First-principles data

With r2SCAN, we obtain for ordered Mo0.5W0.5Pt2 (C2/m, No. 12) ((100)-plane biaxial strain: -0.8%) a cell volume per atom of 15.0 Å3/atom.